DFT results

PBE gives a trigonal NbTiN2(11-20) slab [P3m1] (film thickness 8.0 Å) an average DOS within approximately ±0.2 eV of the Fermi level of 0.598 states/eV per atom. r2SCAN gives an orthorhombic NiTiGeSi(100) slab [Pmn2_1] (film thickness 3.8 Å) an average DOS within approximately ±0.2 eV of the Fermi level of 0.507 states/eV per atom. PBE predicts that the (010) surface of BiVN2F2 [Cmmm] (7.5 Å film) has an average DOS within approximately ±0.2 eV of the Fermi level of 0.463 states/eV per atom and a largest atomic spin magnetic moment of 0.518 Bohr magnetons. AM05 predicts that an orthorhombic PdNiSi2(100) slab [Pmn2_1] (film thickness 10.2 Å) has an average DOS within approximately ±0.2 eV of the Fermi level of 0.364 states/eV per atom. r2SCAN gives a monoclinic Ti6CN5(010) slab [C2/m] (film thickness 9.0 Å) an average DOS within approximately ±0.2 eV of the Fermi level of 0.401 states/eV per atom. PBE gives 4H-metallic silver [P6_3/mmc] an average DOS within approximately ±0.2 eV of the Fermi level of 0.283 states/eV per atom and a mean Fermi speed of 13.41 10⁵ m/s. r2SCAN gives a monoclinic TiZr4C5(100) slab [C2/m] (film thickness 14.2 Å) an average DOS within approximately ±0.2 eV of the Fermi level of 0.338 states/eV per atom. PBE predicts that a 4H-gold(0001) slab (film thickness 4.8 Å) has an average DOS within approximately ±0.2 eV of the Fermi level of 0.310 states/eV per atom.